Task: estimate the OFR2 result for K2O in P42/mnm.
Answer: mean electron mass 0.36 m_e

Task: estimate the HSE06+BSE result for NaLuO2 in P63/mmc (-2% uniaxial deformation along [1-100]).
Answer: refractive index at 589 nm with excitons 1.989